First-principles data

Calculations on the (100) surface of BaMgBi2 (P4/nmm) (4.7 Å film) with HSE06 hybrid DFT yield a calculated Eg of 0.68 eV.
With HSE06 hybrid DFT, we obtain for monoclinic Mg₂Al₃GaO₈ (Cm) a unit-cell parameter a of 9.977 angstrom, a length of lattice vector b of 5.728 angstrom and a lattice parameter c of 5.753 angstrom.
Calculations on the (110) surface of Zr2Pt2GaBi (I-42d) (8.9 Å film) with DFT (PBEsol) yield a work function of 3.97 eV.
Calculations on cinnabar-type HgSe (P3₂21) with HSE06 hybrid DFT yield a calculated maximum gap around the Fermi energy of 2.104 eV and a calculated electronic gap between occupied and empty levels of 2.104 eV. Measurements on HgSe (F-43m) find a band gap of 0.0 eV (zero-gap material).